Calculated properties

Task: estimate the r2SCAN + Boltzmann transport with a constant mean free path result for L12 ZrRh3 (space group Pm-3m) (r2SCAN structure) (remark: not checked against measurements).
Answer: Δρ⊥/ρ0 (orbital, averaged over three axes, Bλ = 100 T·nm) 0.40 %, Δρ⊥/ρ0 (orbital, averaged over three axes, Bλ = 1000 T·nm) 18 %, orbital Δρ∥/ρ0 averaged over three axes at Bℓ = 100 T·nm 0.18 % and orbital Δρ∥/ρ0 averaged over three axes at Bℓ = 1000 T·nm 3.7 %